First-principles data

1. (0001)-oriented α-Al2O3 with a hydroxylated surface, 15.3 bridge-bonded OH per nm², reaction O-H* + (O)2AlEt* → (O)3Al* + C2H6 (later ligand exchange; following O-H* + AlEt3 → O-AlEt2* + C2H6 and then O-H* + O-AlEt2* → (O)2AlEt* + C2H6; the grafted Al is bonded to two O and one OH of the surface), 1.37 nm² surface cell: transition-state theory on rev-vdW-DF2//r2SCAN+rVV10 (remark: r2SCAN+rVV10 missed its lab check on barriers) log10 of the rate constant of crossing the barrier in s⁻¹ (100 °C) 0.4, log10 of the rate constant of crossing the barrier in s⁻¹ (200 °C) 3.0, log10 of the rate constant of crossing the barrier in s⁻¹ (300 °C) 4.7, log10 of the rate constant of crossing the barrier in s⁻¹ (400 °C) 6.0
2. alpha-cristobalite SiO2 (101) surface, single silanol coverage 4.9 /nm², reaction O-WF5* + AlEt3 → O-WEtF4* + AlEt2F (ligand swap with a co-reactant; following O-H* + WF6 → O-WF5* + HF; the grafted W is bonded to one O of the surface), 1.63 nm² surface cell: transition-state theory on rev-vdW-DF2//r2SCAN+rVV10 (remark: not checked against measurements; the products lie above the transition state) log10 of the rate constant of crossing the barrier in s⁻¹ (from the adsorbed state, 100 °C) 5.1, log10 of the rate constant of crossing the barrier in s⁻¹ (from the adsorbed state, 200 °C) 6.5, log10 of the rate constant of crossing the barrier in s⁻¹ (from the adsorbed state, 300 °C) 7.4, log10 of the rate constant of crossing the barrier in s⁻¹ (from the adsorbed state, 400 °C) 8.1
3. dimer-reconstructed Si(100)-(2×1) surface with each dimer atom capped by one H, etch step (*Si)SiBr3 + Br(g) → *Si• + SiBr4(g) (Br• breaking the last Si-Si back bond; once the site has reacted with 2 HBr), 1.18 nm² surface cell: transition-state theory on rev-vdW-DF2//r2SCAN+rVV10 (remark: r2SCAN+rVV10 missed its lab check on barriers; a barrierless path may exist; semilocal DFT tends to lower or remove radicals' barriers; the path was followed in a higher electronic state) log10 of the rate constant of crossing the barrier in s⁻¹ (from the adsorbed state, 25 °C) 3.0, log10 of the rate constant of crossing the barrier in s⁻¹ (from the adsorbed state, 250 °C) 6.9, log10 of the rate constant of crossing the barrier in s⁻¹ (from the adsorbed state, 600 °C) 9.0
4. H-covered Si0.25Ge0.75(001)-2×1, strained to the lattice of Si (−3.0%), reaction H* + H* → H2(g) (recombinative desorption) at neighbouring atoms of two dimers in one row (Si-H and Si-H), 2.36 nm² supercell: transition-state theory on RPBE//r2SCAN+rVV10 (remark: r2SCAN+rVV10 missed its lab check on barriers; its electronic state is in doubt; one random arrangement of the alloy) log10 of the rate constant of crossing the barrier in s⁻¹ (300 °C) -4.5, log10 of the rate constant of crossing the barrier in s⁻¹ (400 °C) -1.6, log10 of the rate constant of crossing the barrier in s⁻¹ (500 °C) 0.5
5. β-Si3N4(0001) (NH2: 6.0/nm², NH: 6.0/nm²), reaction N-SiH(NMe2)2* + NH3 + NH3 → N-SiH(NH2)(NMe2)* + HNMe2 + NH3 (co-reactant's ligand exchange; following N-H* + SiH(NMe2)3 → N-SiH(NMe2)2* + HNMe2; the grafted Si is bonded to one NH of the surface), 1.50 nm² supercell: transition-state theory on HSE06-D3(BJ)//r2SCAN+rVV10 (remark: r2SCAN+rVV10 missed its lab check on barriers) log10 of the rate constant of crossing the barrier in s⁻¹ (from the adsorbed state, 100 °C) -11.8, log10 of the rate constant of crossing the barrier in s⁻¹ (from the adsorbed state, 200 °C) -7.4, log10 of the rate constant of crossing the barrier in s⁻¹ (from the adsorbed state, 300 °C) -4.6, log10 of the rate constant of crossing the barrier in s⁻¹ (from the adsorbed state, 400 °C) -2.6
6. Ge(100)-(2×1), with one H on each dimer atom, etch step (*Ge)Ge(OH)3 + H2O(g) + NH3(g) → *GeH + Ge(OH)4(g) + NH3(g) (H2O breaking the last Ge-Ge back bond, with NH3 as the proton's relay; once the site has reacted with 2 H2O), 1.28 nm² cell: transition-state theory on r2SCAN+rVV10 (remark: this method missed its lab check on barriers; the products lie above the transition state) log10 of the rate constant of crossing the barrier in s⁻¹ (from the adsorbed state, 25 °C) -0.4, log10 of the rate constant of crossing the barrier in s⁻¹ (from the adsorbed state, 250 °C) 5.7, log10 of the rate constant of crossing the barrier in s⁻¹ (from the adsorbed state, 600 °C) 9.1
7. InP (110) surface, otherwise clean, reaction C2H5* + H* → C2H6(g) (recombinative desorption) at two top atoms that face each other across a trough (In-C2H5 and P-H), 1.47 nm² surface cell: transition-state theory on HSE06-D3(BJ)//r2SCAN+rVV10 (remark: r2SCAN+rVV10 missed its lab check on barriers) log10 of the rate constant of crossing the barrier in s⁻¹ (400 °C) 5.1, log10 of the rate constant of crossing the barrier in s⁻¹ (550 °C) 6.5, log10 of the rate constant of crossing the barrier in s⁻¹ (700 °C) 7.5
8. bare InSb(110) surface, reaction PH2C(CH3)3(g) → PHC(CH3)3* + H* (dissociative adsorption; PHC(CH3)3 goes to the In atom and H to the Sb atom) at two bonded surface atoms (bare In and bare Sb), 1.80 nm² surface cell: transition-state theory on HSE06-D3(BJ)//r2SCAN+rVV10 (remark: r2SCAN+rVV10 missed its lab check on barriers) log10 of the rate constant of crossing the barrier in s⁻¹ (from the adsorbed state, 300 °C) -0.9, log10 of the rate constant of crossing the barrier in s⁻¹ (from the adsorbed state, 400 °C) 1.1, log10 of the rate constant of crossing the barrier in s⁻¹ (from the adsorbed state, 500 °C) 2.7